Simulation summary

| formula | system | method | remark | Gibbs energy of the seventh intermediate relative to the separated reactants (adduct, 25 °C) [kJ/mol] | Gibbs energy of the eighth transition state relative to the separated reactants (H transfer, 25 °C) [kJ/mol] | Gibbs energy of the eighth intermediate relative to the separated reactants (adduct, 25 °C) [kJ/mol] | Gibbs energy of the ninth transition state relative to the separated reactants (Si-N breaks, 25 °C) [kJ/mol] | Gibbs energy of the product complex relative to the separated reactants (25 °C) [kJ/mol] |
|---|---|---|---|---|---|---|---|---|
| the aqueous cleavage of the Si-N bond of SiF2-NH in the ring SiF2NH(SiH2NH)3 (a cluster model of silicon nitride) by water (helped by H3PO4) | 3 further explicit waters, etchant at 1 mol/L, associative path | LC-ωPBE-D3(BJ)/SMD//B3LYP-D4 | this method missed its lab check | 1.1 | 4.7 | -4.6 | 20.0 | -43.2 |